Calculated properties

CH3CH2I* → C2H5* + I* on Ru(0001) precovered with 1.3 dmpd nm⁻², 1.59 nm² cell, dmpd: 2,4-dimethylpentadienyl
functional: harmonic transition-state theory on optB88-vdW//rev-vdW-DF2
remark: the same calculation in rev-vdW-DF2 missed its lab check on clean surfaces' barriers; any barrier to entering the layer is left out; further bonds break past the saddle
log10 of the reactive sticking coefficient at 300 °C, neglecting site blocking by the layer: 0.0

HZO [Pc], V_O–V_O complex, Hf2Zr1-coordinated O site (⟨d⟩ 2.11 Å) and Hf2Zr2-coordinated O site (⟨d⟩ 2.19 Å), net magnetization 0 μB at charge +2, 1 μB at charge +1
functional: DD-r2SCAN
remark: a lower electronic state was found; such values missed their lab check
Franck–Condon shift d_FC in charge state +2, from the geometry of charge state +1: 1.23 eV
S (q = +2, from the q = +1 geometry): 42
effective harmonic phonon energy of the q = +2 potential energy curve in the +2/+1 configuration coordinate diagram: 24 meV
Franck–Condon shift d_FC in charge state +1, from the geometry of charge state +2: 1.24 eV
S (q = +1, from the q = +2 geometry): 42
effective harmonic phonon energy of the q = +1 potential energy curve in the +2/+1 configuration coordinate diagram: 25 meV

the reaction SiH4* → SiH3* + H* on Si-terminated tetragonal MoSi2(112) precovered with 4.8 Cl per nm², 1.24 nm² cell
functional: harmonic transition-state theory on rev-vdW-DF2
remark: this method missed its lab check on clean surfaces' barriers; the surface itself rearranges; the layer rearranges into a higher form than its reference, and a lower one may exist; the saddle has no imaginary mode on a rigid slab
common logarithm of the rate constant of the back reaction in s⁻¹ per site, at 300 °C and unit coverages: 6.7

clean α-Al2O3(1-102) surface, ordered monolayer of the alcohol C4H10O (R-OH → RO* + H*, R = butyl, H* on a surface anion)
functional: BEEF-vdW on rev-vdW-DF2 geometries
remark: this kind of calculation missed its lab check; at one density or more, protons moved, so the layer isn't quite the equation's product
surface density that minimises the energy per molecule, of the two values 2.74 and 4.11: 4.11 molecules/nm²